crystal & case & theory & remark & result \\
\hline
reaction CH3* → CH2* + H* on Si-terminated Mo3Si(110) precovered with 7.4 CH3 per nm² & 1.35 nm² of surface per periodic cell & optB88-vdW//rev-vdW-DF2 & the same calculation in rev-vdW-DF2 missed its lab check on clean surfaces' barriers; the layer rearranges into a lower form than its reference; the layer has a lower arrangement that the search missed; the barrier may be too high, as the path starts above the reactants' lowest state & reverse activation energy relative to the separately adsorbed products 0.66 eV \\
Si$_3$H$_8$* → SiH$_3$SiH$_2$SiH$_2$* + H* on Cl-precovered Co/Si-terminated CoSi(100) (8.5 Cl/nm²) & 1.17 nm² of surface per periodic cell & optB88-vdW//rev-vdW-DF2 & the same calculation in rev-vdW-DF2 missed its lab check on clean surfaces' barriers; the surface itself rearranges; the layer rearranges into a higher form than its reference, and a lower one may exist & reverse activation energy relative to the separately adsorbed products 0.32 eV; saddle-point energy with respect to the gaseous reactant 0.67 eV \\
loss of one H atom from adsorbed CH$_3$CH$_2$I to the Ru(0001) surface, leaving CH$_3$CHI* and H*, at a CH$_3$ precoverage of 5.9 per nm² & 1.02 nm² of surface per periodic cell & r2SCAN+rVV10//rev-vdW-DF2 & the same calculation in rev-vdW-DF2 missed its lab check on clean surfaces' barriers; an adsorbed state may be short-lived; the barrier may be too high, as the path starts above the reactants' lowest state & reverse activation energy relative to the separately adsorbed products 0.72 eV \\